We ran r2SCAN on HSE06 geometries on Li on Zn's site next to N on O's site in InGaZnO4 [P2/m] (Ga and Zn ordered in rows, charge +3, spin 1/2, on the O site with 2 Ga and 2 Zn at a mean 1.99 Å, about C1 symmetry, nucleus: Ga with 5 O at 1.86 to 2.12 Å, 3.25 Å from the atom with the most spin) (remark: the isotropic part lacks core polarization; in a test radical the isotropic part was over 25% off the all-electron value) and found that its isotropic hf interaction constant a of ⁶⁹Ga is 33.1 MHz and its dipolar hyperfine coupling T(⁶⁹Ga) (A∥ = A$_{iso}$ + 2T) is 3.16 MHz. We ran r2SCAN on HSE06 geometries on the point defect $\mathrm{Ni_{Ga}}$ in wurtzite GaN (charge 0, spin 3/2, about C3v symmetry, nucleus: Ga with 4 N at 1.95 Å, 5.51 Å from the atom with the most spin, mean of 3 alike) (remark: the isotropic part lacks core polarization; in a test radical the isotropic part was over 25% off the all-electron value) and found that its isotropic hf interaction constant a of ⁶⁹Ga is -1.28 MHz and its dipolar hyperfine coupling T(⁶⁹Ga) (A∥ = A$_{iso}$ + 2T) is 0.12 MHz. We ran DD-PBE0 on HSE06 geometries on Al on Ga's site next to a vacancy of Ga in β-Ga2O3 [C2/m] (charge -1, spin 1, on the Ga site with 4 O at a mean 1.84 Å and the Ga site with 4 O at a mean 1.84 Å, about C2h symmetry, nucleus: Ga with 6 O at 1.92 to 2.09 Å, 1.97 Å from the atom with the most spin, mean of 4 alike) (remark: the isotropic part lacks core polarization) and found that its isotropic hf interaction constant a of ⁶⁹Ga is -43.0 MHz and its dipolar hyperfine coupling T(⁶⁹Ga) (A∥ = A$_{iso}$ + 2T) is -0.23 MHz.